formula & symmetry & system & theory & remark & result \\
\hline
θ-Al2O3 & C2/m & vacancy of Al next to interstitial H, charge -1, Cs symmetry, local vibrational mode: the only one, mainly a stretch of O-H & RPBE at r2SCAN's lattice & - & harmonic wavenumber ν̃ 3556 cm⁻¹ \\
hafnium silicate (HfSiO4) & I41/amd & Ti–P complex (TiHf–PSi), charge -3, spin 1, about C1 symmetry, nucleus: P with 3 O at 1.56 to 1.60 Å and 1 Si at 2.33 Å, part of the defect, 2.88 Å from the atom with the most spin & PBEsol on HSE06 geometries & the isotropic part lacks core polarization; in a test radical the isotropic part was over 25% off the all-electron value & A_iso(³¹P) 0.65 MHz; ³¹P dipolar HFC A_dip (A∥ = A_iso + 2A_dip) 2.14 MHz \\
amorphous-phase Ga2O3 & - & Ga atom (bonded to 4 O; 3.60 Å from the defect) at an O vacancy (charge 0; the missing O was bonded to 3 Ga; nearest metals Ga at 1.6 Å, Ga at 1.8 Å, Ga at 2.1 Å, Ga at 3.1 Å and Ga at 3.3 Å) & LAK on r2SCAN geometries & such values missed their lab check; a learned potential made the glass & ⁷¹Ga NMR quadrupolar coupling parameter C_Q 21.0 MHz \\
Mo(C6H6)(CO)3(a) → Mo(CO)3(a) + C6H6(a) on hydrogen-precovered molybdenum (110) at 11.4 H nm⁻² & - & 1.75 nm² surface supercell & harmonic transition-state theory on optB88-vdW//rev-vdW-DF2 & the same calculation in rev-vdW-DF2 missed its lab check on clean surfaces' barriers; the surface itself rearranges; only an estimate, as no saddle converged; may be too fast, as any rise to the separated fragments isn't counted & log10 k_fwd (s⁻¹) at 200 °C -30.7; log10 k_fwd (s⁻¹) at 300 °C -22.9; log10 k_fwd (s⁻¹) at 400 °C -17.5; log10 γ (reaction probability per gas-phase collision with the surface, no blocking by the layer, 300 °C) -6.4 \\
substitutional Cu on the Al site at the Σ7(321)[-111] symmetric tilt grain boundary in CsCl-type NiAl & - & boundary loaded with 1.09 solute atoms per nm² & DFT (PBEsol) & not checked against measurements & minimum E_seg with respect to an equivalent bulk NiAl site (negative if bound) -0.36 eV \\
β-Si3N4(0001) slab terminated by 6.0 OH and 6.0 NH per square nanometer of surface & - & N atom (in C16H40N4Ta, which has no bond to the surface; bonded to 2 C and Ta; one of 2 alike) of reacted Ta(NtBu)(NEt2)3 (turned into C16H40N4Ta (with H from the slab, with no bond to the surface)), adsorption density 0.67 nm⁻² & r2SCAN ΔSCF on r2SCAN+rVV10 geometries & not checked against measurements; the surface is metastable, as it has a lower form; other products may be lower & shift in N 1s binding energy relative to N bonded to 2 C and Ta in gaseous TBTDET 1.13 eV; initial-state part of the N 1s shift (relative to N bonded to 2 C and Ta in gaseous Ta(NtBu)(NEt2)3) 1.86 eV; final-state (screening) part of the N 1s shift (relative to N bonded to 2 C and Ta in gaseous Ta(NtBu)(NEt2)3) -0.73 eV \\
layered hexagonal (held flat) AlN with Mg on 12.5% of the cation sites and Ge on 12.5% of the cation sites & - & stress-free, one quasi-random Al36Mg6Ge6N48 cell & r2SCAN+rVV10 & - & cell volume divided by the number of cation sites 20.06 Å³; c-to-a ratio 1.266 \\
uncovered (111) face of platinum & - & C atom (bonded to 3 F and C; C-F 1.33 to 1.35 Å, C-C 1.53 Å) of intact adsorbed hexafluoroacetylacetone (enol), adsorption density 0.94 nm⁻² & RPBE ΔSCF on r2SCAN+rVV10 geometries & not checked against measurements & core-level C 1s binding-energy shift (relative to C bonded to 3 F and C in gaseous Hhfac, 1.32, 1.34, 1.35 and 1.54 Å from its heavy neighbours, after adding the adsorbate-free surface's work function) -2.10 eV \\
monoclinic hafnium oxide & P21/c & S–Lu complex (SO–LuHf), charge +3, at a 3-fold site of O, C1 symmetry, atom: the defect's S, with 2 O, 3 Hf and 1 Lu as neighbours & r2SCAN meta-GGA & - & highest single-atom vibrational wavenumber with all other atoms frozen 597 cm⁻¹; Einstein wavenumber along the intermediate principal axis (all other atoms fixed) 512 cm⁻¹; lowest vibrational wavenumber from the single-atom partial Hessian (all other atoms frozen) 430 cm⁻¹ \\
surface step SiH3CH3(ads) → CH3(ads) + SiH3(ads) on Co/Si-terminated CoSi(100) with a preadsorbed acac coverage of 2.6 nm⁻² & - & 1.56 nm² cell, acac: acetylacetonate & RPBE//rev-vdW-DF2 & not checked against measurements & energy change of the surface reaction, each species adsorbed on its own 1.28 eV \\
ruthenium (Ru) & P63/mmc & cleavage along a (0001) plane doped with Rh at Ru sites, Rh areal density 3.95 nm⁻², i.e. 1 per 4 in-plane primitive cells, uncharged cell, interlayer spacing 2.13 Å at the cut & r2SCAN meta-GGA & - & unrelaxed separation energy at an opening displacement of 0.25 Å 0.460 J m-2; unrelaxed separation energy at an opening displacement of 0.45 Å 1.169 J m-2; unrelaxed separation energy at an opening displacement of 0.52 Å 1.434 J m-2; unrelaxed separation energy at an opening displacement of 0.65 Å 1.923 J m-2; unrelaxed separation energy at an opening displacement of 0.9 Å 2.803 J m-2; unrelaxed separation energy at an opening displacement of 1.4 Å 4.139 J m-2 \\
bare AlN(10-10) & - & ordered monolayer of the phosphonic acid C6H6F9O3P (R-PO(OH)2 → RPO3H* + H*, R = 1H,1H,2H,2H-perfluorohexyl, H* on a surface anion), 2.59 molecules per nm², 2 per cell & rev-vdW-DF2 & not checked against measurements; protons moved, so the layer isn't quite the equation's product & reaction energy per molecule relative to the uncoated surface and gas-phase molecules (negative = favorable) -6.84 eV; ΔE_rxn per unit area (vs uncoated surface + gas, negative if exothermic) -17.7 eV/nm² \\
ZB indium phosphide & - & P–Mg complex (PIn–MgIn), charge 0, spin 1/2, about C1 symmetry, nucleus: P with 1 P at 2.27 Å and 3 In at 2.61 to 2.65 Å, 4.05 Å from the atom with the most spin & PBEsol on HSE06 geometries & the isotropic part lacks core polarization; in a test radical the isotropic part was over 25% off the all-electron value & A_iso(³¹P) 133 MHz; ³¹P dipolar HFC A_dip (A∥ = A_iso + 2A_dip) 20.0 MHz \\
aqueous HF/H3O⁺ etching of the Si-N bond of SiF2-NH within the SiF2NH(SiH2NH)3 ring (cluster representing silicon nitride) & - & associative reaction path, 1 M etchant as a preformed complex, 3 added explicit waters & PBE0-D3(BJ)/SMD//B3LYP-D4 & this method missed its lab check; the change with temperature is unreliable; another path, with a much lower barrier, may be taken instead; ωB97M-V's Si-N barriers are far below those from measured etch rates & decadic logarithm of the Eyring–Polanyi rate per bond in s⁻¹ at 80 °C with the pre-formed etchant complex at 1 mol dm⁻³ 5.9 \\
A-lanthanum oxide & - & N–Al complex (NO–AlLa), -1 charge state, on the oxygen site with 4 lanthanum neighbors between 2.37 and 2.45 Å & r2SCAN meta-GGA & such values missed their lab check & O 1s XPS binding energy shift from the pristine host (initial-state approximation, one atom 2.2 Å away from the defect center) 0.05 eV; O 1s ΔBE (initial state, defective minus perfect crystal, 2-atom average at 2.4 Å from the defect center) -0.07 eV; O 1s ΔBE (initial state, defective minus perfect crystal, 2-atom average at 3.4 Å from the defect center) -0.43 eV; O 1s XPS binding energy shift from the pristine host (initial-state approximation, one atom 3.5 Å away from the defect center) -0.07 eV; O 1s XPS binding energy shift from the pristine host (initial-state approximation, one atom 3.6 Å away from the defect center) -0.07 eV; O 1s XPS binding energy shift from the pristine host (initial-state approximation, one atom 4.1 Å away from the defect center) -0.08 eV \\
ordered AlSb0.125As0.875 & F-43m & Cl interstitial (Cl_i), ordered alloy & HSE06 hybrid DFT & a lower state may be missing; this method missed its lab check & trap level E_t − E_v (+/-) 0.68 eV; trap depth E_c − E_t (+/-) 0.99 eV \\
a 6-atom Pd cluster on bare ZrN(100) & - & lowest heaped or upright form & r2SCAN+rVV10 & - & shortest Pd-Pd internuclear distance in the cluster 2.64 angstrom; nearest-neighbor distance to a surface N atom 2.09 angstrom; net Bader charge of the cluster -2.14 e; total Hirshfeld spin moment of the cluster 0.0 μB; E_adh, frozen free-cluster reference (positive = bound) 13.54 eV \\
near-interface Si dangling bond with three C back-bonds at nitrided SiO2 on polar-face 4H-SiC & - & 0.7 Å into the 4H-SiC from interface 1, the Si face, (0001), of 4H-SiC against nitrided SiO2, total charge 0, reaction: Si-H + NH3 → Si-NH2 + H2 & r2SCAN + transition-state theory with a kT/h prefactor & one path at one site in one model; an end point may not be fully relaxed; not checked against measurements & log10 k_f (k_f in s⁻¹, ZPE-corrected) at 125 °C 8.0; log10 k_f (k_f in s⁻¹, ZPE-corrected) at 400 °C 10.2 \\
V-doped SiGe (F-43m, 3.7×10²⁰ cm⁻³, 1.56% of Ge sites substituted) & - & periodically doped ordered alloy, neutral impurities, r2SCAN cell parameters from before doping & r2SCAN meta-GGA & not checked against measurements & (E_VBM − E_F)_SOC − (E_VBM − E_F)_noSOC for the rigid-band pristine host with the same number of holes 0.053 eV \\
SiH3(NiPr2) on the bare GaN(10-10) surface & - & coverage 1.01 × 10¹⁴ cm⁻², molecular state & rev-vdW-DF2//r2SCAN+rVV10 & not checked against measurements; at best metastable, as a reacted form is lower in r2SCAN+rVV10 & adsorption energy E_ads (negative = exothermic) -1.12 eV \\
a-Ga-Zn-O (cation ratio Ga:Zn = 1:2) & - & O atom (bonded to 1 Ga and 3 Zn at 1.85 to 2.10 Å) (the 3rd highest in coupling of 3 such), quenched sample no. 7, free of defects & r2SCAN meta-GGA & such values missed their lab check; a learned potential made the glass & ¹⁷O quadrupolar coupling constant C_Q -3.51 MHz; electric field gradient asymmetry parameter 0.44 \\
reaction NiCl* + H* → Ni* + HCl* on Ni/Si-terminated NiSi(010) (axes b < a < c) & - & - & harmonic transition-state theory on RPBE//rev-vdW-DF2 & the surface itself rearranges & log10 of the forward rate constant in site⁻¹ s⁻¹ at 200 °C and unit coverages -0.2; log10 of the forward rate constant in site⁻¹ s⁻¹ at 300 °C and unit coverages 2.2; log10 of the forward rate constant in site⁻¹ s⁻¹ at 400 °C and unit coverages 3.9; log10 of the site-normalized backward rate constant in s⁻¹ at unit coverages, 300 °C 11.7 \\
borophosphosilicate glass (Si28B6P4O75, B:P:Si = 3:2:14) & - & reaction Si-O + HBr → Si-Br + H-O of one molecule with one Si-O bond, cleavage of one 1.62 Å bond chosen for a low-lying transition state, between an attacked Si bonded to 4 O and a leaving O bonded to 1 B and 1 Si with a bond angle of 123° & rev-vdW-DF2 on r2SCAN+rVV10 geometries & the same calculation in r2SCAN+rVV10 missed its lab check on reaction energies; the glass is a bond-switching model; other bonds change too & reaction energy relative to the gas-phase molecule and the pristine glass (negative = exothermic) 0.62 eV \\
baddeleyite (zirconia) & - & O–Cl complex (O_i–Cl_O), charge +1, at a 3-fold site of O, C1 symmetry, local vibrational mode: the only one, mainly a stretch of O-O & RPBE at r2SCAN's lattice & its lab check passed, but had no case like this & harmonic wavenumber ν̃ 854 cm⁻¹ \\
isolated Zr atom adsorbed at the B-type ledge of Hf(0001) (triangular microfacet geometry) & - & - & transition-state theory on r2SCAN+rVV10 with PBEsol's prefactor & this method missed its lab check on barriers; the slab's magnetism may be an artefact & hop-over (roll-over) step-descent rate per path at 25 °C 1.2e-12 s⁻¹; hop-over (roll-over) step-descent rate per path at 100 °C 7.8e-08 s⁻¹; hop-over (roll-over) step-descent rate per path at 250 °C 0.024 s⁻¹; hop-over (roll-over) step-descent rate per path at 400 °C 26 s⁻¹ \\
the reaction AlI3* → AlI2* + I* on Al/Rh-terminated RhAl(110) precovered with 15.8 Al per nm² & - & 1.01 nm² cell & rev-vdW-DF2 & this method missed its lab check on clean surfaces' barriers; the surface itself rearranges & forward activation barrier from the adsorbed reactant 0.15 eV; transition-state energy relative to the gas-phase reactant -2.27 eV \\
Si0.5Ge0.5(100)-(2×1):H surface (one H per dimer atom) & - & reaction Si-H* + SiH2(NEt2)2 → Si-SiH2(NEt2)* + HNEt2 (ligand exchange on a hydrogen-ended surface), surface cell area 1.22 nm² & RPBE//r2SCAN+rVV10 & not checked against measurements; a higher saddle may lie on the way; a lower path may exist; one random arrangement of the alloy; the saddle covers only part of the step & activation energy with respect to the adsorbed reactant 0.97 eV; E_TS − E(separated reactants) 1.47 eV; maximum uphill energy along the full pathway through desorption, from any state to any later one 1.47 eV \\
bare Cu(111) & - & surface Cu atom (bonded to 9 Cu, and to O of the adsorbate; 0.1 Å above the adsorbate-free surface's top heavy atom) beside intact adsorbed Co(CO)3(NO), coverage 1.14 per nm² & r2SCAN on r2SCAN+rVV10 geometries & - & ground-state Bader charge of Cu 0.20 e; Bader charge on core-ionised Cu, counting the hole's positive charge 0.69 e \\
an O vacancy near the interface of SiO2 on Si(110) & - & 3.4 Å into the amorphous SiO2 from interface 2, at a site bonded to 2 Si & HSE06 hybrid DFT & one site in one model; the carrier is trapped on other atoms nearby; its rebonding leaves an atom further out short of a bond; this method missed its lab check & isotropic part of the 29Si hyperfine tensor at the atom with the largest spin, charge state +1 -246.6 MHz \\
freestanding (101)-oriented tetragonal HfO2 (P42/nmc) thin film with a thickness of 6 cation layers & - & indexed on a 3.6 × 3.6 × 5.2 Å cell, with 2 H2O taken up on each face, doped with 2 Gd for Hf and 1 O vacancy per 45 Å² cell, dopants in the outermost cation layer at the face with the lower vacuum level before doping & LDA on r2SCAN+rVV10 geometries & not checked against measurements; includes the doped film's leaving its phase; sensitive to the arrangement of H & vacuum-level step of the doped film minus that of the undoped film (each as the originally higher-level face minus the other) 2.94 eV \\
indium diffusion along the CSL heterointerface of Cu(111) and N-terminated TaN(0001) in the WC structure & - & 4:3 coincidence cell, rotation angle 30°, TaN strained by -0.6% and -0.6% & RPBE & the same calculation in r2SCAN missed its lab check; an idealized interface & total activation energy for diffusion along [-101] 0.60 eV; total activation energy for diffusion along [1-21] 0.60 eV; activation energy difference relative to bulk diffusion, along the easiest direction -0.87 eV; difference between grain-boundary and bulk activation energies plus segregation energy (lowest-barrier direction) -0.97 eV \\
tantalum (Ta) & Im-3m & Ta-site Cr impurity at the screw dislocation (b = 1/2⟨111⟩), 1/2⟨111⟩ dislocation, line along ⟨111⟩, one defect every 8.5 Å along the dislocation & RPBE on PBEsol geometries & the same calculation in r2SCAN missed its lab check & defect–dislocation binding energy, positive for attraction 0.04 eV \\